Simulation summary

SiHI2 on Si-terminated TaSi2(10-12) with 6.5 I atoms per nm² preadsorbed, simulation cell of 1.53 nm² in the surface plane / rev-vdW-DF2 (remark: the surface itself rearranges; the layer rearranges into a higher form than its reference, and a lower one may exist; the search may have missed a lower arrangement of the layer) / nearest-neighbor distance from adsorbate Si to surface Si: 2.48 angstrom / max. I-Si bond length (adsorbate): 2.52 angstrom / intra-adsorbate Si–H bond length: 1.50 angstrom